According to mBEEF, cubic intermetallic CaAgAl4 (F-43m, no. 216) has a volume per atom of 19.7 Å³/atom.